Computed values

| Crystal | Case | Functional | Remark | ⁶⁷Zn NQCC (C_Q) [MHz] |
|---|---|---|---|---|
| underdense amorphous InGaZnO4 of density 5.24 g/cm³ | Zn atom (bonded to 4 O at 1.90 to 2.02 Å), defect-free, quenched sample 5 | r2SCAN with semicore states | such values missed their lab check; a learned potential made the glass | -18.0 |